First-principles data

Compound  Symmetry  Case  Method  Remark  Theoretical band gap [eV]  expt.
O5PTa  P4/nmm, tetragonal  -  DFT-HSE06  -  5.53  -
Na2SO4  I-42m  -  AM05  -  5.17  -
Pd5Pt  Cmmm, orthorhombic  -  DFT-PBEsol  -  0.00  -
Cu2S4SiSr  I-42m, tetragonal  +1.2% isotropic strain within the (001) plane  DFT-HSE06  -  2.45  unstrained Cu2S4SiSr (trigonal): band gap 3.04 eV
Mo4W5  I4/mmm, tetragonal  -3% isotropic strain within the (100) plane  DFT-HSE06  -  0.00  -
BrCsF2  R-3m, rhombohedral  -0.75% isotropic strain within the (0001) plane  DFT-HSE06  -  4.75  -
COZr2  R3m, rhombohedral  -  HSEsol  -  0.00  -
MgHfN2  R-3m  -  M06  -  3.13  -
Cd2Cl2F4InTl  I4mm, tetragonal  -  DFT-HSE06  -  2.42  -
Rb4AgH5  R-3m  on the lattice of Rb4KH5  evGW@r²SCAN  -  3.16  -
Ag2In4Sc  P4/mmm, tetragonal  -  r²SCAN+rVV10  -  0.00  -
CaO10SrTe2Zn2  C2, monoclinic  -  GW (G0W0 from HSE06)  -  4.90  -
MoNa2O2S2  C2/c, monoclinic  -  HISS  doubtful: it relaxed to a cell whose proportions differ from the given one's by over 8%  3.41  -
Ba2PI  P-3m1  -  WC  -  1.34  -
TeSe3O8  C2  -  DFT-HSE06  -  4.06  -
CoNi7  Fm-3m, cubic  using the CoIr7 cell parameters  DFT (LDA)  -  0.00  -